Compound  Case  Functional  Remark  Alloy formation energy referenced to the corresponding InCl and InBr sheets [meV/atom]
In2BrCl  two-dimensional (2D) nanosheet  BLYP  doubtful: the cell and its end members may not have kept one structure  5.866